Computed values

Task: estimate the r2SCAN result for W4Cr9 (R-3m) (remark: metallic, and in good metals electrons carry most of the heat).
Answer: Pugh ratio (K/G) 2.52, longitudinal sound velocity 5.85 km s⁻¹, shear sound velocity 2.98 km s⁻¹, mean sound velocity vm 3.34 km s⁻¹, θD 423 K and κL,min 1.2 W/(m K)

Task: estimate the r2SCAN result for Fe5Co (P4/mmm) (remark: metallic, and in good metals electrons carry most of the heat).
Answer: Pugh ratio (K/G) 2.25, longitudinal sound velocity 6.03 km s⁻¹, shear sound velocity 3.19 km s⁻¹, mean sound velocity vm 3.56 km s⁻¹, θD 469 K and κL,min 1.3 W/(m K)

Q: What does r2SCAN give for SrMg3Zn3 (P63/m) (remark: metallic, and in good metals electrons carry most of the heat)?
A: The Pugh ratio (K/G) is 3.02, the longitudinal sound velocity is 3.72 km s⁻¹, the shear sound velocity is 1.78 km s⁻¹, the mean sound velocity vm is 2.01 km s⁻¹, the θD is 213 K and the κL,min is 0.52 W/(m K).

Task: estimate the r2SCAN result for Zr2Pd3Cu2 (C2/m) (remark: metallic, and in good metals electrons carry most of the heat).
Answer: Pugh ratio (K/G) 2.91, longitudinal sound velocity 4.94 km s⁻¹, shear sound velocity 2.40 km s⁻¹, mean sound velocity vm 2.70 km s⁻¹, θD 320 K and κL,min 0.86 W/(m K)

Q: What does r2SCAN give for HfTa2Si2 (P4/mbm) (remark: metallic, and in good metals electrons carry most of the heat)?
A: The Pugh ratio (K/G) is 1.51, the longitudinal sound velocity is 5.56 km s⁻¹, the shear sound velocity is 3.30 km s⁻¹, the mean sound velocity vm is 3.65 km s⁻¹, the θD is 430 K and the κL,min is 1.1 W/(m K).

Q: What does r²SCAN+rVV10 give for ordered FeTe0.75Se0.25 (P1)?
A: The Pugh ratio (K/G) is 1.32, the longitudinal sound velocity is 2.80 km s⁻¹, the shear sound velocity is 1.72 km s⁻¹, the mean sound velocity vm is 1.89 km s⁻¹, the θD is 196 K and the κL,min is 0.42 W/(m K).

Q: What does r2SCAN give for SmAu2In (Fm-3m) (remark: metallic, and in good metals electrons carry most of the heat)?
A: The Pugh ratio (K/G) is 4.51, the longitudinal sound velocity is 3.16 km s⁻¹, the shear sound velocity is 1.31 km s⁻¹, the mean sound velocity vm is 1.48 km s⁻¹, the θD is 158 K and the κL,min is 0.41 W/(m K).

Task: estimate the r2SCAN result for Pr2Mn2O3Se2 (I4/mmm).
Answer: Pugh ratio (K/G) 1.90, longitudinal sound velocity 4.82 km s⁻¹, shear sound velocity 2.68 km s⁻¹, mean sound velocity vm 2.98 km s⁻¹, θD 340 K and κL,min 0.83 W/(m K)

Task: estimate the r2SCAN result for Sr2Ni5Ge4 (C2/m) (remark: metallic, and in good metals electrons carry most of the heat).
Answer: Pugh ratio (K/G) 1.84, longitudinal sound velocity 4.23 km s⁻¹, shear sound velocity 2.37 km s⁻¹, mean sound velocity vm 2.64 km s⁻¹, θD 302 K and κL,min 0.74 W/(m K)

Q: What does r2SCAN give for ZrNi4Au (F-43m) (remark: metallic, and in good metals electrons carry most of the heat)?
A: The Pugh ratio (K/G) is 2.11, the longitudinal sound velocity is 5.44 km s⁻¹, the shear sound velocity is 2.93 km s⁻¹, the mean sound velocity vm is 3.27 km s⁻¹, the θD is 415 K and the κL,min is 1.1 W/(m K).

Task: estimate the r²SCAN+U result for MnSb2O4 (P42/mbc).
Answer: Pugh ratio (K/G) 2.75, longitudinal sound velocity 3.67 km s⁻¹, shear sound velocity 1.82 km s⁻¹, mean sound velocity vm 2.04 km s⁻¹, θD 239 K and κL,min 0.63 W/(m K)

Q: What does r2SCAN give for NbNiGe (Pnma) (remark: metallic, and in good metals electrons carry most of the heat)?
A: The Pugh ratio (K/G) is 2.61, the longitudinal sound velocity is 5.93 km s⁻¹, the shear sound velocity is 2.99 km s⁻¹, the mean sound velocity vm is 3.35 km s⁻¹, the θD is 412 K and the κL,min is 1.1 W/(m K).

Q: What does r2SCAN give for SrPdAu2 (R-3m) (remark: metallic, and in good metals electrons carry most of the heat)?
A: The Pugh ratio (K/G) is 2.87, the longitudinal sound velocity is 3.49 km s⁻¹, the shear sound velocity is 1.70 km s⁻¹, the mean sound velocity vm is 1.91 km s⁻¹, the θD is 206 K and the κL,min is 0.50 W/(m K).

Q: What does r2SCAN give for WFeSn (F-43m)?
A: The Pugh ratio (K/G) is 2.41, the longitudinal sound velocity is 5.15 km s⁻¹, the shear sound velocity is 2.66 km s⁻¹, the mean sound velocity vm is 2.98 km s⁻¹, the θD is 347 K and the κL,min is 0.89 W/(m K).

Task: estimate the r2SCAN result for ordered Ba0.25Sr0.75SnO3 (Pm).
Answer: Pugh ratio (K/G) 1.98, longitudinal sound velocity 6.39 km s⁻¹, shear sound velocity 3.51 km s⁻¹, mean sound velocity vm 3.91 km s⁻¹, θD 489 K and κL,min 1.3 W/(m K)

Task: estimate the r2SCAN result for La5Gd3O12 (P1).
Answer: Pugh ratio (K/G) 2.69, longitudinal sound velocity 5.41 km s⁻¹, shear sound velocity 2.70 km s⁻¹, mean sound velocity vm 3.03 km s⁻¹, θD 348 K and κL,min 0.90 W/(m K)

Q: What does r²SCAN+rVV10 give for Ba2MnInSe5 (Cmc21) (remark: metallic, and in good metals electrons carry most of the heat)?
A: The Pugh ratio (K/G) is 3.19, the longitudinal sound velocity is 3.24 km s⁻¹, the shear sound velocity is 1.52 km s⁻¹, the mean sound velocity vm is 1.71 km s⁻¹, the θD is 168 K and the κL,min is 0.38 W/(m K).

Task: estimate the r2SCAN result for CuPd2Se4 (Fd-3m) (remark: metallic, and in good metals electrons carry most of the heat).
Answer: Pugh ratio (K/G) 3.54, longitudinal sound velocity 4.15 km s⁻¹, shear sound velocity 1.88 km s⁻¹, mean sound velocity vm 2.12 km s⁻¹, θD 231 K and κL,min 0.59 W/(m K)

Task: estimate the r²SCAN+rVV10 result for PbZrO3 (R-3).
Answer: Pugh ratio (K/G) 1.81, longitudinal sound velocity 3.56 km s⁻¹, shear sound velocity 2.01 km s⁻¹, mean sound velocity vm 2.23 km s⁻¹, θD 262 K and κL,min 0.65 W/(m K)

Task: estimate the r2SCAN result for V2CoIr2CuAl2 (P-4m2) (remark: metallic, and in good metals electrons carry most of the heat).
Answer: Pugh ratio (K/G) 2.72, longitudinal sound velocity 5.60 km s⁻¹, shear sound velocity 2.78 km s⁻¹, mean sound velocity vm 3.12 km s⁻¹, θD 394 K and κL,min 1.1 W/(m K)

Q: What does r²SCAN+rVV10 give for Ba8AgAs5 (I-4)?
A: The Pugh ratio (K/G) is 1.66, the longitudinal sound velocity is 3.26 km s⁻¹, the shear sound velocity is 1.89 km s⁻¹, the mean sound velocity vm is 2.09 km s⁻¹, the θD is 190 K and the κL,min is 0.36 W/(m K).

Task: estimate the r2SCAN result for YPt7Si2 (I4/mmm) (remark: metallic, and in good metals electrons carry most of the heat).
Answer: Pugh ratio (K/G) 2.94, longitudinal sound velocity 4.42 km s⁻¹, shear sound velocity 2.14 km s⁻¹, mean sound velocity vm 2.40 km s⁻¹, θD 283 K and κL,min 0.76 W/(m K)

Q: What does r2SCAN give for Sr2Pd3Zn4Ga (P-4m2) (remark: metallic, and in good metals electrons carry most of the heat)?
A: The Pugh ratio (K/G) is 4.07, the longitudinal sound velocity is 3.79 km s⁻¹, the shear sound velocity is 1.63 km s⁻¹, the mean sound velocity vm is 1.84 km s⁻¹, the θD is 202 K and the κL,min is 0.53 W/(m K).

Task: estimate the r2SCAN result for Pd5AlSe (P4/mmm) (remark: metallic, and in good metals electrons carry most of the heat).
Answer: Pugh ratio (K/G) 3.32, longitudinal sound velocity 4.66 km s⁻¹, shear sound velocity 2.16 km s⁻¹, mean sound velocity vm 2.43 km s⁻¹, θD 289 K and κL,min 0.79 W/(m K)